[scalar-relativistic MP2] isolated neutral Ag–Au atom pair, lowest state found, E(AB) − E(A) − E(B) (remark: not checked against measurements): interaction energy ΔE_int at 1.5 Å = 32.68 eV, interaction energy ΔE_int at 1.6 Å = 20.19 eV, interaction energy ΔE_int at 1.8 Å = 6.388 eV, interaction energy ΔE_int at 2 Å = 0.556 eV, interaction energy ΔE_int at 2.2 Å = -1.673 eV, interaction energy ΔE_int at 2.4 Å = -2.314 eV
[PBEsol ΔSCF on r2SCAN+rVV10 geometries] (111)-oriented TiN with O on every N site of the next growth layer and H attached to one of every three such O atoms, F atom (bonded to Ti of the surface; accepting an H bond from O) of reacted NF3 (split into F2N (on Ti) and F (on Ti)), surface coverage 1.08 nm⁻² (remark: not checked against measurements; an idealized termination; other products may be lower): F 1s CLS vs. N-bonded F in gas-phase NF3 (WF of the adsorbate-free surface added) = -6.68 eV
[LAK ΔSCF on r2SCAN geometries] amorphous InGaZnO4 cooled from the melt at 270 K/ps, O atom (of a hydroxyl; neighbours Ga at 1.91 Å (which has 3 O), In at 2.31 Å (6 O), In at 2.44 Å (5 O); H at 1.016 Å; 1.02 Å from the defect) at interstitial H (charge -1; as a hydroxyl; nearest metals Ga at 2.3 Å, Ga at 2.6 Å, In at 2.9 Å, Ga at 2.9 Å and Zn at 3.0 Å) (remark: a learned potential made the glass; metals trap two of the electrons, and in HSE06 such forms are almost never as stable as charge +1; includes a lasting rearrangement of the glass; without the cell's charged background, about 0.2 eV higher per unit of positive charge): ΔBE(O 1s) relative to the O mean in the defect-free film = 1.12 eV
[transition-state theory on HSE06-D3(BJ)//r2SCAN+rVV10 with a ωB97M-V cluster correction] Si(100)-(2×1) passivated with one H per dimer atom (two per dimer), etch step (*Si)2Si(OH)2 + H2O(g) + H2O(g) → (*Si)Si(OH)3 + *SiH + H2O(g) (H2O breaking the Si-Si back bond, with a second H2O as the proton's relay; once the site has reacted with 1 H2O), 1.18 nm² surface cell (remark: r2SCAN+rVV10 missed its lab check on barriers): log10 of the surface reaction rate constant in s⁻¹ at 25 °C, from the adsorbed state = -12.4, log10 of the surface reaction rate constant in s⁻¹ at 250 °C, from the adsorbed state = -2.4, log10 of the surface reaction rate constant in s⁻¹ at 600 °C, from the adsorbed state = 2.9
[PBEsol on r2SCAN+rVV10 geometries] substrate-free ZrO2 film 6 cation layers thick, cut parallel to the (100) plane of the monoclinic P21/c crystal, NH3 uptake: 1 per 28 Å² per face (remark: not checked against measurements): surface energy σ (mean of both faces, relative to the crystal and free NH3 at 0 K) = 0.76 J/m^2, E − E_ref (ref.: bulk monoclinic P21/c with isolated NH3 at 0 K) = 219.5 meV per cation, ΔE_ads per NH3 vs. the bare slab (exothermic if negative) = -1.443 eV
[rev-vdW-DF2] the reaction MoHF5* + H* → MoF5* + H2* on Mo(110) (remark: this method puts whole depositions too far uphill): energy of reaction with all species adsorbed separately = 0.17 eV
[r2SCAN+rVV10] Cu_6 on single-layer WS2, most stable 3D or vertical isomer: d_min(Cu-Cu) in the cluster = 2.34 Å, shortest adsorbate–S(surface) distance = 2.22 Å, cluster charge by Bader (QTAIM) partitioning = 0.69 e, cluster net spin magnetic moment from Hirshfeld analysis = 0.0 μ_B, E_adh (vs. isolated cluster at its as-adsorbed geometry, positive if bound) = 3.39 eV
[RPBE ΔSCF on r2SCAN+rVV10 geometries] bare C54-TiSi2(001), surface Ti atom (bonded to 8 Si, and to Cl of the adsorbate; level with the adsorbate-free surface's top heavy atom; one of 3 alike) beside reacted SiHCl3 (split into Cl2HSi (on Si and Ti) and Cl (on Ti)), coverage 0.64 per nm² (remark: its lab check passed, but had no case like this; the thin slab distorts; the surface is metastable, as it has a lower form; its calibration, in a metal, may not carry over; other products may be lower): Ti 2p3/2 core-level binding energy relative to EF (calibrated against one experimental peak) = 453.92 eV
[transition-state theory on optB88-vdW//r2SCAN+rVV10] bare (111) face of copper, reaction Ru(tmm)(CO)3 → Ru(CO)3* + tmm* (Ru(tmm)(CO)3 = tricarbonyl(trimethylenemethane)ruthenium) at a full inhibitor layer of 1-octanethiol (bound by OctSH → C8H17S* + ½ H2; 6.1 per nm²), 1.48 nm² supercell, gas pressure 10 Pa (remark: not checked against measurements; from a constrained structure, not a true saddle; the final products' energy is unknown; the inhibitors move aside, over an unknown barrier; with estimated vibrations): log10 of the net rate per site in s⁻¹ at 150 °C, ignoring competing reactions = -103.3, log10 of the net rate per site in s⁻¹ at 250 °C, ignoring competing reactions = -83.6, log10 of the net rate per site in s⁻¹ at 350 °C, ignoring competing reactions = -70.2
[rev-vdW-DF2] OH-terminated α-cristobalite SiO2(101) with 4.9 single Si-OH groups per nm², band of the Si-H stretch of SiH3 bonded to O (3 modes per cell) at the reacting site after the step O-H* + SiH3(NiPr2) → O-SiH3* + HNiPr2, cell area 1.6 nm² (remark: such values missed their lab check in r2SCAN+rVV10; the product may have lower forms): ω_harm (intensity-weighted mean) = 2161 cm^-1
[r²SCAN] single interstitial Mg atom in a-Al2SiO5, electron chemical potential at midgap (remark: not checked against measurements; a learned potential made the glass): preferred charge state = 2 e
[PBEsol + Boltzmann transport with a constant mean free path] Th3P4-type La3Se4, geometry optimized at the r²SCAN level (remark: the same calculation in r2SCAN missed its lab check; without dispersion, so weakly bound layers or chains may lie too far apart): apparent carrier concentration from the magnitude of the mean Hall coefficient at 295 K = 0.638 ×10²² cm⁻³, μH(295 K) per nm of mean free path = 3.75 cm² V⁻¹ s⁻¹
[r²SCAN] a-Ga2O3, Ga atom (neighbours O at 1.85, 1.85 and 1.87 Å; H at 1.59 Å; nearest metal Ga at 2.98 Å; 1.59 Å from the defect) at an O vacancy holding two H (charge +1; as one H on metal and a hydroxyl; the missing O was bonded to 3 Ga; nearest metals Ga at 1.9 Å, Ga at 1.9 Å, Ga at 2.5 Å, Ga at 3.3 Å and Ga at 3.5 Å) (remark: not checked against measurements; a learned potential made the glass; this method's Ga and In couplings were 30 to 70% too small in two measured radicals; the isotropic part lacks core polarization; this form is never the stable one in HSE06): Ga-69 isotropic HFCC = 114 MHz, ⁶⁹Ga hyperfine tensor principal component with the smallest absolute value = 110 MHz, ⁶⁹Ga hyperfine principal value (intermediate in magnitude) = 110 MHz, ⁶⁹Ga hyperfine tensor eigenvalue of greatest magnitude = 122 MHz
[r2SCAN with semicore states] amorphous oxide with a metal composition of In:Ga:Zn = 2:1:1, free of defects (remark: such values missed their lab check; a learned potential made the glass): mean size of the quadrupole coupling C_Q of ⁶⁷Zn (highest of 7 quenched samples) = 26.7 MHz, scatter (1σ) of the mean size of the quadrupole coupling C_Q of ⁶⁷Zn (over 7 quenched samples) = 2.4 MHz, mean size of the quadrupole coupling C_Q of ⁷¹Ga (mean over 7 quenched samples) = 17.3 MHz, mean size of the quadrupole coupling C_Q of ⁷¹Ga (lowest of 7 quenched samples) = 15.2 MHz, mean size of the quadrupole coupling C_Q of ⁷¹Ga (highest of 7 quenched samples) = 18.7 MHz, scatter (1σ) of the mean size of the quadrupole coupling C_Q of ⁷¹Ga (over 7 quenched samples) = 1.2 MHz
[RPBE + Boltzmann transport] MoP (P-6m2) (remark: the same calculation in r2SCAN missed its lab check): phonon-limited electrical resistivity along a at 673 K = 32.3 uOhm cm, phonon-limited electrical resistivity along c at 673 K = 24.5 uOhm cm, phonon-limited electrical resistivity at 673 K, averaged over directions = 29.2 uOhm cm
[r2SCAN + T-matrix and Boltzmann transport] wurtzite zinc oxide, Hf_Zn defect, N_defect = 1e20 cm^-3, charge state +2, free-carrier scattering omitted (remark: this method missed its lab check on dopants that give free carriers; the defect's scattering is probably a little low; the change in the bonds probably reaches beyond the atoms calculated): mode-averaged phonon-defect scattering rate at 1.5 THz with only the interatomic force constants (IFCs) perturbed = 76 ns⁻¹, mode-averaged phonon-defect scattering rate at 2 THz with only the interatomic force constants (IFCs) perturbed = 46 ns⁻¹, mode-averaged phonon-defect scattering rate at 3 THz with only the interatomic force constants (IFCs) perturbed = 39 ns⁻¹, mode-averaged phonon-defect scattering rate at 4 THz with only the interatomic force constants (IFCs) perturbed = 34 ns⁻¹
[r2SCAN+rVV10] wurtzite-phase GaN(0001) film with top and bottom WSi2(110) electrodes shorted together, 8 cation planes thick, tetragonal WSi2 strained to fit the film, abrupt single-domain model, planes counted from the interface that the polarization points away from (remark: not checked against measurements; the electrode is strained by up to 6.1%; an electrode reconstructed): out-of-plane polar off-centering of cations relative to anions in cation plane 1 = 0.66 Å, out-of-plane polar off-centering of cations relative to anions in cation plane 2 = 0.65 Å, out-of-plane polar off-centering of cations relative to anions in cation plane 3 = 0.65 Å, out-of-plane polar off-centering of cations relative to anions in cation plane 4 = 0.65 Å, out-of-plane polar off-centering of cations relative to anions in cation plane 5 = 0.65 Å, out-of-plane polar off-centering of cations relative to anions in cation plane 6 = 0.65 Å
[harmonic transition-state theory on rev-vdW-DF2] reaction Ru(EtCp)(dmpd)* → Ru(cyclo[C(CHCH3)CHCHCHCH])(dmpd)* + H* on Ru(0001) precovered with 1.3 (EtCp) per nm², 1.59 nm² cell, dmpd: 2,4-dimethylpentadienyl (remark: this method missed its lab check on clean surfaces' barriers; any barrier to entering the layer is left out; may be too fast, as any rise to the separated fragments isn't counted): log10 of the reactive sticking coefficient at 300 °C, neglecting site blocking by the layer = 0.0
[DD-PBE0] self-trapped-hole peroxide state (q = +2) in a-In-Ga-Zn-O with In:Ga:Zn = 3:1:1, within a few angstroms of a valence-band-edge oxygen atom, originally with one zinc neighbor at 1.93 Å and indium neighbors at 2.15, 2.22 and 2.26 Å (remark: a learned potential made the glass; not checked against measurements, and a related check on crystals missed; one site in one model): (+2/0) charge transition level below the CBM = 1.74 eV, (+2/0) charge transition level above the VBM = 1.37 eV
[ωB97M(2)//PBE0-D3(BJ)] gas-phase reaction NI3 → NI2 + I (remark: not checked against measurements): bond-breaking enthalpy at 298 K = 104.5 kJ mol⁻¹
[CCSD(T)//ωB97X-D3(BJ)] splitting of a free SeOCl2 molecule into neutral SeOCl and Cl fragments (remark: not checked against measurements): BDE(0 K) = 2.20 eV
[PBEsol on rescaled r2SCAN geometries] Al (Fm-3m), Si-H pair (Si on Al's site and interstitial H), 108-site supercell, 4.36 Å apart, sharing 1 host neighbour, H beside 4 Al (remark: not checked against measurements; takes r2SCAN's k-mesh correction, which is too large for this functional): pair binding energy (positive when binding is favorable) = 0.004 eV
[CCSD(T)//ωB97X-D3(BJ)] gas-phase dissociative ionization e⁻ + Hmmp → CH3OCHC(CH3)2OH + H⁺ + 2 e⁻, parent molecule: 1-methoxy-2-methyl-2-propanol: thermodynamic threshold (T = 0 K) = 17.70 eV
[HSE06 on r2SCAN geometries] amorphous In-Ga-Zn oxide (In:Ga:Zn = 1:4:1), O atom (bonded to 1 In, 1 Ga and 1 Zn; 3.52 Å from the defect) at an O vacancy holding one H (charge -1; as H on metal; the missing O was bonded to 3 Ga; nearest metals Ga at 1.8 Å, Ga at 2.2 Å, Ga at 2.4 Å, Ga at 2.8 Å and Zn at 3.2 Å) (remark: such values missed their lab check; a learned potential made the glass; it may ionize in a larger cell; metals trap two of the electrons, and in HSE06 such forms are almost never as stable as charge +1): ¹⁷O C_Q = 5.30 MHz
[HSE06] wurtzite AlN with Lu on 33.3% of the cation sites, stress-free, one quasi-random Al32Lu16N48 cell, single domain (remark: the same calculation in r2SCAN+rVV10 missed its lab check): piezoelectric coefficient d33 = 17.5 pm/V, piezoelectric coefficient d31 = -7.0 pm/V, piezoelectric coefficient d15 = -3.5 pm/V, thin-film piezoelectric coefficient d33,f along c, substrate-clamped = 9.63 pm/V
[r2SCAN with spin–orbit coupling + Boltzmann transport with a constant relaxation time] Ti2TlC (P63/mmc), r2SCAN structure (remark: the same calculation in r2SCAN missed its lab check on Hall coefficients for a constant mean free path; so anisotropic that a polycrystal's value can lie far from the mean): ordinary Hall effect (OHE) coefficient in a weak a-axis magnetic field at 295 K (negative for electrons) = 1.48 ×10⁻¹⁰ m³/C, ordinary part of the weak-field Hall coefficient at 295 K for H//c (RH < 0 if electron-like) = 2.04 ×10⁻¹⁰ m³/C, ordinary Hall effect (OHE) coefficient averaged over orientations at 295 K (weak field, negative for electrons) = 1.67 ×10⁻¹⁰ m³/C
[rev-vdW-DF2] an antiparallel bilayer of SnS2 midway between AbC AcB and AbC BaC stacking, sites lettered from the bottom, anions in capitals, in an applied vertical field D/ε0, positive upward, atoms held fixed (remark: not checked against measurements): energy relative to AbC AcB stacking in an applied field of 2 V/nm = 19.46 meV per unit cell
[r²SCAN] Σ35 (513)[11-2] symmetric tilt grain boundary in bcc W: shortest W-W contact = 2.42 Å
[ωB97X-D3(BJ)] gas-phase abstraction Pt(acac)2 + OH → Pt(CH3C(O)CHC(CH2)O)(acac) + H2O, acac: acetylacetonate: reaction entropy ΔSr (298 K, 1 bar) = 13.5 J/(mol K), ZPE contribution to the enthalpy of reaction = -1.5 kJ mol⁻¹
[harmonic transition-state theory on optB88-vdW//rev-vdW-DF2] the reaction RhCl(PF3)2* + AlH2* → Rh(PF3)2* + AlH2Cl* on Al/Rh-terminated RhAl(110) (remark: the same calculation in rev-vdW-DF2 missed its lab check on barriers; the barrier may be far too high, as the path may not begin at the reactant's lowest pose; no saddle was found on the path): log10 k_fwd (s⁻¹ per site, unit coverages) at 200 °C = 6.6, log10 k_fwd (s⁻¹ per site, unit coverages) at 300 °C = 7.8, log10 k_fwd (s⁻¹ per site, unit coverages) at 400 °C = 8.7, log10(k_rev/s⁻¹) at 300 °C, per site at unit coverages = -4.8
[r²SCAN] amorphous oxide with a metal composition of In:Ga:Zn = 1:1:4, O atom (bonded to 4 Zn; 3.00 Å from the defect) at an O vacancy holding one H (charge -1; as H on metal; the missing O was bonded to 1 Ga and 2 Zn; nearest metals Zn at 1.6 Å, Zn at 1.7 Å, Zn at 2.1 Å, Zn at 2.2 Å and Zn at 3.3 Å) (remark: not checked against measurements; a learned potential made the glass; it may ionize in a larger cell; metals trap two of the electrons, and in HSE06 such forms are almost never as stable as charge +1; includes a lasting rearrangement of the glass; without the cell's charged background, about 0.2 eV higher per unit of positive charge; with the core hole its sign may differ): initial-state O 1s core-level shift (CLS) from the mean O binding energy in the defect-free film = -0.07 eV, initial-state chemical shift of the O 1s XPS binding energy from the same atom's defect-free value = -0.07 eV
[HSE06 (relaxed in HSE06) + transition-state theory with r2SCAN prefactors] H interstitial in amorphous In-Zn-O (In:Zn = 1:2), 156-atom supercell, sample 5 (remark: a learned potential made the glass; the activation energy is too high, to judge by measurements): activation energy of the defect's diffusivity at charge +1, 100 to 400 °C = 1.31 eV, log10 of the Arrhenius prefactor of the diffusivity in cm²/s for charge +1 between 100 and 400 °C = -0.5